bare diamond(100), with symmetric dimers (2×1), etch step O3(g) → O (on 1 C) + O2 (on 1 C) (O3 breaking its O-O bond), 1.01 nm² supercell / HSE06-D3(BJ)//r2SCAN+rVV10 (remark: not checked against measurements; its electronic state is in doubt; r2SCAN+rVV10's magnetism here may be an artefact) / ΔE from the separated reactants to the product -4.52 eV
SiO2 on 4H-SiC(1-100), O atom (bonded to 1 C at 1.47 Å and 1 Si at 1.65 Å with an angle of 128°; 5.0 Å from the defect's centre; 1.2 Å into the amorphous SiO2 from the interface) at an O vacancy (charge 0; 0.3 Å into the amorphous SiO2 from the interface) in a stack / PBEsol ΔSCF on HSE06 geometries (remark: atoms' shifts narrowly missed their lab check; one small model of the interface) / O 1s core-level shift with respect to the mean binding energy in the interior of a-SiO2 without the defect -0.28 eV / oxygen 1s chemical shift excluding final-state screening, referred to the average photoemission line inside the amorphous SiO2 film without the defect 0.64 eV / screening contribution to the O 1s binding-energy shift with respect to the average inside the a-SiO2 without the defect -0.92 eV
(101)-oriented alpha-cristobalite SiO2 with 4.9 Q3 Si-OH surface sites per nm², band of the bend of OH bonded to Si (the highest in wavenumber of 4 such; one mode per cell) at the reacting site after the step O-Ru(C5H5)* + HCOOH → O-Ru(O2CH)* + CpH (earlier: RuCp2 binds at O-H and loses Cp as CpH), 1.6 nm² surface cell / DFT-PBEsol (remark: such values missed their lab check in r2SCAN+rVV10; the product may have lower forms) / harmonic frequency ω 1057 cm-1
OH-terminated m-ZrO2(-111) (4.5 bridging OH nm⁻²), C atom (in C11H19O2; bonded to H and 2 C) of reacted 2,2,6,6-tetramethyl-3,5-heptanedione (enol) (split into C11H19O2 (on Zr) and H (on O)), adsorption density 0.56 nm⁻² / PBEsol ΔSCF on r2SCAN+rVV10 geometries (remark: not checked against measurements; other products may be lower) / core-level C 1s binding-energy shift (relative to C bonded to H and 2 C in gaseous Hthd) -0.83 eV
OH-terminated m-HfO2(-111) (terminal OH: 2.3 nm⁻², bridging OH: 2.3 nm⁻²), Si atom (in SiH3; bonded to 3 H, and to 2 O of the surface) of the adsorbed product of the step O-H* + SiH3(NSi2H6) → O-SiH3* + disilazane, adsorption density 0.76 nm⁻² / PBEsol ΔSCF on r2SCAN+rVV10 geometries (remark: its lab check passed, but had no case like this; the product may have lower forms) / Si 2p3/2 BE (vs. E_vac of the adsorbate-free surface, one-point calibration to experiment) 106.11 eV
ZnO (P63mc) with Hf on 6.25% of the Zn sites (2.6×10²¹ cm⁻³), periodic array of neutral dopants, at the undoped r2SCAN lattice, site symmetry 3m, no spin-orbit coupling / TASK on r2SCAN geometries (remark: the same calculation in HSE06 missed its lab check; another form is close in energy, and other methods may prefer it; the Fermi level is uncertain) / Fermi level relative to the valence band maximum 3.891 eV / optical band gap widening 2.182 eV
a-InGaZnO4 with 6.9 surface OH sites per nm², band of the Ga-O stretch of O bonded to Ga and Si (mixed with the Si-O stretch of O bonded to Ga and Si; one mode per cell) at the reacting site after the step O-H* + SiH3(NiPr2) → O-SiH3* + HNiPr2, 1.2 nm² surface cell / DFT-PBEsol (remark: one small patch, and a learned potential made the glass; the product may have lower forms) / ⟨d⟩ of the stretching bonds 1.796 Å
Ga7AlAs8 [F-43m], S on As's site, an ordered alloy, on the 16e site with 1 Al + 3 Ga neighbours at a mean 2.45 Å, with the pure elements as reservoirs / DFT-HSE06 (remark: not checked against measurements) / energy of defect formation with the Fermi level at the gap centre -0.27 eV / favoured charge state with the Fermi energy at the middle of the band gap 1 e / formation energy in the +1 charge state with the Fermi level at the valence band maximum -1.01 eV
alpha-Al2O3 [R-3c], gallium–gallium defect pair (Ga_Al–Ga_Al), charge -1, spin 1/2, about C1 symmetry, nucleus: O with 3 Al at 1.81 to 1.92 Å and 1 Ga at 2.00 Å, 2.0 Å from the atom with the most spin / r2SCAN on HSE06 geometries (remark: this charge is never the stable one) / quadrupolar coupling constant χ of oxygen-17 1.80 MHz / integrated spin magnetization in the atom's Voronoi volume 0.105 electrons
diamond-cubic Ge [Fd-3m], C on Ge's site next to Ga on Ge's site, at the measured lattice, charge -1, atom: Ga with 1 C at 2.09 Å and 3 Ge at 2.49 Å, part of the defect / HSE06 ΔSCF on r2SCAN geometries (remark: such values missed their lab check, which had only other elements; one k-point can split like atoms by about 0.3 eV) / Ga 2p core-level shift with respect to Ga_Ge in the -1 charge state 0.28 eV
regular near-interface Si–Si bond in SiO2/Si(001) model 3, 1.6 Å into the Si from interface 1, total charge 0, reaction: Si-Si + NH3 → Si-NH2 + H-Si / RPBE (remark: one path at one site in one model; more than one step, with one saddle converged; not checked against measurements) / Ea (forward) 2.75 eV / ETS − EFS 1.50 eV
an N vacancy with added H and F near the interface of Si3N4 on Si(001), 0.1 Å into the Si from interface 1 / TASK (remark: one site in one model; the same calculation in HSE06 missed its lab check) / E(+1/0) − EV, with EV of Si 0.37 eV
cleavage of AlH(CH3)2* into Al(CH3)2* + H* on an Al3Ti(110) slab terminated by Al and pre-covered by 3.6 CH3CH(CH3)O per nm², supercell area of 1.4 nm² / r2SCAN+rVV10//rev-vdW-DF2 (remark: the same calculation in rev-vdW-DF2 missed its lab check on clean surfaces' barriers; the layer rearranges into a higher form than its reference, and a lower one may exist; an adsorbed state may be short-lived; the barrier may be too low, as DFT didn't follow the whole path) / barrier height from the adsorbed reactant to the transition state 0.70 eV / Ea,rev (from separately adsorbed products) 1.63 eV
oxidative attack of H2SO5 on the Ge–Si bond of the GeH(OH)2–SiH3 cluster model of SiGe in water, microsolvated by 3 additional waters, 1 M etchant with its components preassociated, oxidation via a stepwise route / PBE0-D3(BJ)/SMD//B3LYP-D4 (remark: this method missed its lab check; ωB97M-V's barriers for Ge and SiGe are far above those from measured etch rates) / ΔG‡ at 25 °C (maximum rise in G from the reactants or any prior minimum) 77.5 kJ mol⁻¹ / log10 k (Eyring, per bond, k in s⁻¹, 25 °C, 1 M preassociated etchant) -0.8
layered hexagonal (held flat) GaN with Zn on 25% of the cation sites and W on 8.33% of the cation sites, stress-free, one quasi-random Ga32Zn12W4N48 cell / DFT-PBEsol (remark: not checked against measurements; a structure has almost no gap, so the k-mesh may be too coarse) / energy relative to the wurtzite phase 318.0 meV per formula unit
reaction Ru(EtCp)(dmpd)* → Ru(dmpd)* + (EtCp)* on Ru(10-15) precovered with 5.9 CO per nm², 1.69 nm² cell, dmpd: 2,4-dimethylpentadienyl / optB88-vdW//rev-vdW-DF2 (remark: the same calculation in rev-vdW-DF2 missed its lab check on clean surfaces' barriers; no saddle was found on the path; the clean surface's value is doubtful; it binds differently on the clean surface) / adsorbate-induced change in the proposed pathway's maximum energy with respect to the clean surface (gas reference) 0.50 eV
NH3 adsorbed on Ir(111) precovered with 7.8 CO per nm², 1.03 nm² cell / rev-vdW-DF2 / shortest N–Ir bond length between adsorbate and surface 2.19 Å / d_N–H of the adsorbed species 1.02 Å
reaction AlH2(MeCp)* → AlH2* + (MeCp)* on Al-terminated D023-ZrAl3(110) / harmonic transition-state theory on RPBE//rev-vdW-DF2 / log10 of the forward rate coefficient in s⁻¹ at 200 °C 7.3 / log10 of the forward rate coefficient in s⁻¹ at 300 °C 8.4 / log10 of the forward rate coefficient in s⁻¹ at 400 °C 9.2 / log10 of the backward rate constant in site⁻¹ s⁻¹ at 300 °C and unit coverages 10.1 / log10 of the reaction probability per incident gas molecule at 300 °C 0.0
reaction Rh(CH2CHCH2)3(g) + 17/2 O3(g) → Rh(s) + 9 CO2(g) + 15/2 H2O(g) / optB88-vdW//rev-vdW-DF2 (remark: this method missed its lab check, putting depositions too far uphill) / reaction energy without zero-point or thermal corrections -65.93 eV / Gibbs reaction energy at 200 °C, all gases at 1 bar each -70.13 eV / Gibbs reaction energy at 300 °C, all gases at 1 bar each -71.08 eV / Gibbs reaction energy at 400 °C, all gases at 1 bar each -72.03 eV
the reaction Si3H8* → SiH3SiHSiH3* + H* on Si-terminated tetragonal WSi2(112) precovered with 4.0 N(CH3)2 per nm², 1.24 nm² cell / r2SCAN+rVV10//rev-vdW-DF2 (remark: the same calculation in rev-vdW-DF2 missed its lab check on clean surfaces' barriers; it binds differently on the clean surface) / transition-state energy relative to that on the clean surface, both referenced to the gas phase 0.85 eV
reaction Co(Me-amd)2* + H* → Co(Me-amd)* + HMe-amd* on Co(0001), HMe-amd: N,N'-dimethylacetamidine, Me-amd: N,N'-dimethylacetamidinate / RPBE//rev-vdW-DF2 / ΔE‡ from the separately adsorbed reactants 1.48 eV
clean Al(111), surface Al atom (bonded to 9 Al, and to Co of the adsorbate; 0.1 Å above the adsorbate-free surface's top heavy atom) beside the adsorbed product of the step Co(C5H5)(CO)* → Co(C5H5)* + CO* (earlier: CoCp(CO)2 dissociates at its bond to CO), adsorption density 0.91 nm⁻² / r2SCAN+rVV10 (remark: the product may have lower forms) / shortest Al-Al bond distance 2.83 Å / max. Al-Al bond distance 2.93 Å / bond length between surface Al and adsorbate Co 2.44 Å
amorphous indium-zinc oxide (5:1 In:Zn), O atom (bonded to 4 In; 3.02 Å from the defect) at interstitial H (charge -1; as a hydroxyl; nearest metals Zn at 2.4 Å, In at 2.6 Å, In at 2.6 Å, In at 2.7 Å and In at 2.9 Å) / LAK on r2SCAN geometries (remark: such values missed their lab check; a learned potential made the glass; metals trap two of the electrons, and in HSE06 such forms are almost never as stable as charge +1; includes a lasting rearrangement of the glass) / electric quadrupole coupling constant C_Q of the O-17 nucleus 2.43 MHz
4H-SiC, phosphorus–sulfur defect pair (P_Si–S_C), energetically preferred configuration in each charge state / DD-r2SCAN (remark: the pair may not be bound; not checked against measurements) / (2+/+) defect level above the top of the valence band 1.53 eV / dε(+2/+1)/dP, referenced to the VBM 5 meV/GPa / pressure coefficient of the depth of the (+2/+1) charge transition level below the conduction band edge -2 meV/GPa